{"formula": "InGa7Se8", "sg": "P3m1, trigonal", "case": "neutral missing Se atom (v_Se) (site 1 of 8), 48-atom cell, from the pure elements", "xc": "PBE+D3(BJ)", "defect formation energy [eV]": 2.9}